formula; symmetry; theory; density ρ [g/cm³]; energy above the convex hull of competing phases [meV/atom]; atomisation energy per atom [eV atom⁻¹]
Na2Gd6C3F8; P-3m1; DFT-PBE; 6.47; 23; 5.40